Computed values

Formula & Symmetry & Method & Remark & Result \\
\hline
MoSSe & No. 6 & DFT (LDA) & doubtful: it includes the strain energy of another functional's geometry & enthalpy of formation -0.76 eV atom⁻¹ \\
NaLiTiTeO6 & R3 & hybrid DFT (HSE06) & - & lattice parameter along the a axis 5.161 Å; lattice parameter c 15.68 Å; D_calc 4.151 g/cm³; average distance from each atom to its closest neighbor 1.945 Å \\
V7Cu & No. 139 & DFT (PBEsol) & - & DOS within ~0.2 eV of EF 1.171 states/eV per atom; isotropic shear modulus μ (Hill approximation) 53.34 GPa; E_VRH 146.7 GPa; elastic stiffness coefficient c11 273.9 GPa; elastic stiffness coefficient c12 157.5 GPa; elastic stiffness coefficient c13 154.6 GPa \\
Hf2ZrNi4As4 & No. 121 & hybrid DFT (HSE06) & - & computed band gap 0.84 eV \\